Cs2TeICl5 (space group I4mm, tetragonal) | PET-MAD-S 1.6 (machine-learned potential) | G_Hill: 5.95 GPa | E_VRH: 15.13 GPa | maximum zone-centre vibrational frequency of the computational cell: 266.0 cm-1 | νH: 0.271 | vL (polycrystal): 2.284 km/s | transverse sound velocity vt of the polycrystalline aggregate: 1.280 km/s
RuNiCu (space group I4mm) | SevenNet-0 (machine-learned potential) | G_Hill: 49.28 GPa | E_VRH: 135.5 GPa | C11: 242.2 GPa | C12: 141.8 GPa | C13: 148.3 GPa | C33: 261.3 GPa
Tl2KRbBr3Cl (space group Pm, monoclinic) | PET-MAD-S 1.6 (machine-learned potential) | G_Hill: 6.99 GPa | E_VRH: 18.37 GPa | maximum zone-centre vibrational frequency of the computational cell: 122.7 cm-1 | energy relative to the composition-weighted average of RbKTl2Cl4 and RbKTl2Br4 in their P2/m forms: 3.884 meV atom⁻¹ | νH: 0.314 | vL (polycrystal): 2.386 km/s
PbGeSiN4 (space group Imma, orthorhombic) | PET-OMat-S (machine-learned potential) | G_Hill: 119.7 GPa | E_VRH: 295.8 GPa | νH: 0.235 | vL (polycrystal): 6.753 km/s | transverse sound velocity vt of the polycrystalline aggregate: 3.974 km/s | elastic Debye temperature θD: 582.8 K
NiCaSi2 (space group P63/mmc, hexagonal) | MACE-MPA-0 (machine-learned potential) | G_Hill: 49.18 GPa | E_VRH: 125.3 GPa | C11: 204.5 GPa | C12: 94.80 GPa | C13: 45.81 GPa | C33: 110.0 GPa
AlInMgSe4 (space group I-4, tetragonal) | PET-MAD-S 1.6 (machine-learned potential) | G_Hill: 18.05 GPa | E_VRH: 45.95 GPa | C11: 48.86 GPa | C12: 21.12 GPa | C13: 29.19 GPa | C33: 47.82 GPa
Al6Sc2Y (space group P6/mmm, hexagonal) | MACE-MPA-0 (machine-learned potential) | G_Hill: 64.04 GPa | E_VRH: 150.2 GPa | C11: 178.0 GPa | C12: 38.89 GPa | C13: 39.03 GPa | C33: 112.5 GPa
GaY (space group Cmcm, orthorhombic) | PET-OMAD-S (machine-learned potential) | G_Hill: 38.08 GPa | E_VRH: 95.45 GPa | νH: 0.253 | vL (polycrystal): 4.498 km/s | transverse sound velocity vt of the polycrystalline aggregate: 2.586 km/s | elastic Debye temperature θD: 300.1 K
Cd6S5Se (space group P31m, trigonal) | Stillinger-Weber (force field) | G_Hill: 39.73 GPa | E_VRH: 97.56 GPa | C11: 114.8 GPa | C12: 34.44 GPa | C13: 30.03 GPa | C33: 119.2 GPa
Ca2ScTaO6 (space group P4/mmm) | SevenNet-0 (machine-learned potential) | G_Hill: 78.95 GPa | E_VRH: 201.2 GPa | C11: 239.0 GPa | C12: 121.4 GPa | C13: 75.35 GPa | C33: 317.2 GPa
CaLa2TiO6 (space group C2/m) | MACE-MPA-0 (machine-learned potential) | G_Hill: 50.16 GPa | E_VRH: 133.3 GPa | νH: 0.329 | vL (polycrystal): 5.968 km/s | transverse sound velocity vt of the polycrystalline aggregate: 3.011 km/s | elastic Debye temperature θD: 418.5 K
TlKS2 (space group P-6m2, hexagonal) | PET-OMat-S (machine-learned potential) | G_Hill: 6.36 GPa | E_VRH: 16.98 GPa | C11: 35.25 GPa | C12: 27.99 GPa | C13: 4.16 GPa | C33: 24.19 GPa
GaIn4As4Sb (space group R3m, rhombohedral) | PET-MAD-S 1.6 (machine-learned potential) | G_Hill: 25.05 GPa | E_VRH: 65.06 GPa | C11: 93.27 GPa | C12: 36.95 GPa | C13: 31.15 GPa | C33: 99.77 GPa
MgSc3O (space group Pmmm) | SevenNet-l3i5 (machine-learned potential) (remark: doubtful: it relaxed to a cell whose proportions differ from the given one's by over 8%) | G_Hill: 35.51 GPa | E_VRH: 91.93 GPa | νH: 0.294 | vL (polycrystal): 6.229 km/s | transverse sound velocity vt of the polycrystalline aggregate: 3.363 km/s | elastic Debye temperature θD: 422.3 K
RbY2TlTe4 (space group P-6m2) | PET-OMat-S (machine-learned potential) | G_Hill: 16.46 GPa | E_VRH: 41.35 GPa | C11: 48.94 GPa | C12: 17.15 GPa | C13: 17.28 GPa | C33: 53.26 GPa
CdHfN2 (space group I41/amd) | PET-OMat-S (machine-learned potential) | G_Hill: 82.96 GPa | E_VRH: 214.2 GPa | C11: 311.9 GPa | C12: 163.8 GPa | C13: 119.5 GPa | C33: 185.7 GPa